First-principles data

With SCAN, we obtain for the cubic AlSb (1 1 0) surface (F-43m) (8.8 Å slab) an electron affinity of 4.09 eV. Experiment gives it an electron affinity of 3.65 eV (single crystal, (110) face, photoelectric threshold minus gap). With DFT-PBEsol, we obtain for monoclinic TiHfZr2Ge4Si4 (C2) a formation energy of -0.59 eV/atom. With PBE+D3, we obtain for monoclinic Ga9In2AlN12 (Cm) (remark: doubtful: it includes the strain energy of another functional's geometry) a formation energy of -0.50 eV/atom. With DFT-r2SCAN, we obtain for chalcopyrite MgSnAs2 (I-42d) a calculated band gap of 0.97 eV.